Computed values

gadolinium lutetium cobalt silicide GdLuCo₂Si₂ (Imma); PBEsol+SOC; mean density of states in a window of roughly ±0.4 eV centred on EF 0.798 states/eV per atom; maximum spin magnetic moment on a single atom 6.829 μB; maximum magnitude of the site-projected orbital moment 0.025 μB
vanadium sulfide VS₂ (P6₃/mmc); LDA (VWN); mean density of states in a window of roughly ±0.4 eV centred on EF 0.712 states/eV per atom; maximum spin magnetic moment on a single atom 0.000 μB
cadmium copper oxide Cd₂Cu₅O₇ (R3m); DFT (r2SCAN); mean density of states in a window of roughly ±0.4 eV centred on EF 0.859 states/eV per atom
In₂V₃TiHf₂C₂ (Fmmm); DFT-PBEsol; mean density of states in a window of roughly ±0.4 eV centred on EF 0.829 states/eV per atom; Voigt–Reuss–Hill shear modulus 81.88 GPa; Hill Young's modulus EH 212.3 GPa; highest zone-center phonon frequency of the computed cell 685.2 cm-1; VRH Poisson's ratio 0.297; longitudinal sound speed in the polycrystalline material 5.600 km/s
manganese palladium oxide MnPd₃O₆ (Cmmm); DFT (r2SCAN); mean density of states in a window of roughly ±0.4 eV centred on EF 0.338 states/eV per atom; spin polarization near EF -4.46 %; highest zone-center phonon frequency of the computed cell 710.1 cm-1; maximum spin magnetic moment on a single atom 4.074 μB
intermetallic Sc₆Ir₃NiPd₂ (Cmmm); hybrid DFT (HSE06); mean density of states in a window of roughly ±0.4 eV centred on EF 0.379 states/eV per atom; Sc₂IrPd–Sc₂IrNi mixing energy (P4/mmm endmembers as reference) 7.438 meV/atom
calcium lanthanum indium sulfide CaLa₂InS (P4/mmm); DFT (r2SCAN); mean density of states in a window of roughly ±0.4 eV centred on EF 0.589 states/eV per atom; highest zone-center phonon frequency of the computed cell 393.7 cm-1
intermetallic Mg₉InSn₂ (P4/mmm), using the Mg₉InGa₂ cell parameters; DFT-PBEsol; mean density of states in a window of roughly ±0.4 eV centred on EF 0.371 states/eV per atom